Computed values

When tetragonal Nb<sub>4</sub>NiSn (space group P4/mcc) is calculated with PW91 (remark: doubtful: it includes the strain energy of another functional's geometry), the formation energy per atom is 0.0 eV/atom.

When monoclinic MgZnAl<sub>8</sub>Hf<sub>2</sub>N<sub>12</sub> (space group Cm) is calculated with PET-OMAD-S (machine-learned potential), the formation energy per atom is -1.4 eV/atom.

We ran DFT-PBE on monoclinic SnHf<sub>3</sub>O<sub>8</sub> (space group C2/m) and found that its formation energy per atom is -3.0 eV/atom.

When O3-NaCoO2 (space group R-3m) is calculated with DFT-PBEsol, the formation energy per atom is -1.4 eV/atom.

We ran DFT-PBE on triclinic Y<sub>2</sub>TaNbO<sub>8</sub> (space group P-1) and found that its formation energy per atom is -3.2 eV/atom.

We ran DFT-PBEsol on tetragonal HfTi<sub>2</sub>N<sub>3</sub> (space group I4/mmm) and found that its formation energy per atom is -1.9 eV/atom.

We ran revPBE on orthorhombic TiHfZrNbO<sub>8</sub> (space group Pmmm) (remark: doubtful: it includes the strain energy of another functional's geometry) and found that its formation energy per atom is -2.9 eV/atom.

When Si3C2Ge (space group C2221) is calculated with PET-OMAD-S (machine-learned potential), the formation energy per atom is 0.1 eV/atom.

When tetragonal MnCoAl<sub>2</sub> (space group P4/mmm) is calculated with PET-OMat-S (machine-learned potential), the formation energy per atom is -0.4 eV/atom.

When a sheet of monoclinic In<sub>2</sub>Ga<sub>2</sub>SSe<sub>3</sub> (space group Cm) (layer number N = 1) is calculated with DFT (LDA) (remark: doubtful: it includes the strain energy of another functional's geometry), the formation energy per atom is -0.5 eV/atom.

We ran rev-vdW-DF2 on a sheet of monoclinic Mn<sub>2</sub>PAsS<sub>6</sub> (space group Cm) (layer number N = 1) and found that its formation energy per atom is -0.4 eV/atom.

When orthorhombic zinc tin nitride (space group Pca2<sub>1</sub>) is calculated with DFT-r2SCAN (remark: doubtful: it includes the strain energy of another functional's geometry), the formation energy per atom is 0.0 eV/atom.

When orthorhombic PtZnGa<sub>8</sub> (space group C222) is calculated with PET-MAD-S 1.6 (machine-learned potential), the formation energy per atom is -0.1 eV/atom.

We ran DFT-r2SCAN on monoclinic BAl<sub>2</sub>N<sub>3</sub> (space group Cm) (remark: doubtful: it includes the strain energy of another functional's geometry) and found that its formation energy per atom is -1.3 eV/atom.

When orthorhombic Mg<sub>3</sub>ZnS<sub>2</sub>Se<sub>2</sub> (space group Fmm2) is calculated with WC (remark: doubtful: it includes the strain energy of another functional's geometry), the formation energy per atom is -1.2 eV/atom.

We ran DFT-PBEsol on rock-salt yttrium bismuthide (space group Fm-3m) and found that its formation energy per atom is -1.0 eV/atom. Measurements on YBi (Fm-3m) find a formation enthalpy of -44 kcal/mol (NaCl type).

We ran DFT-PBE on rock-salt tin arsenide (remark: doubtful: it includes the strain energy of another functional's geometry) and found that its formation energy per atom is 0.0 eV/atom.

When monoclinic IrCoGeSi (space group P2<sub>1</sub>) is calculated with DFT (LDA) (remark: doubtful: it includes the strain energy of another functional's geometry), the formation energy per atom is -0.4 eV/atom.

We ran PBE+D3(BJ) on LaLuAl2O6 (space group R3) (remark: doubtful: it includes the strain energy of another functional's geometry) and found that its formation energy per atom is -3.3 eV/atom.

When TaWGe2Si2 (space group Amm2) is calculated with DFT-PBEsol, the formation energy per atom is -0.3 eV/atom.

We ran DFT-PBEsol on tetragonal NbWAl<sub>6</sub> (space group P4/mmm) and found that its formation energy per atom is -0.3 eV/atom.

We ran DFT-PBEsol on cubic strontium fluoride and found that its formation energy per atom is -3.9 eV/atom. In experiments on it, the formation enthalpy is -1214 kJ/mol (298 K).

When monoclinic TiTaGeSi<sub>3</sub> (space group C2) is calculated with AM05 (remark: doubtful: it includes the strain energy of another functional's geometry), the formation energy per atom is -0.6 eV/atom.

When cubic GeTe (space group Fm-3m) is calculated with DFT-r2SCAN (remark: doubtful: it includes the strain energy of another functional's geometry), the formation energy per atom is 0.0 eV/atom. In the lab, GeTe (R3m) shows a formation enthalpy of -0.173 eV/atom (298 K).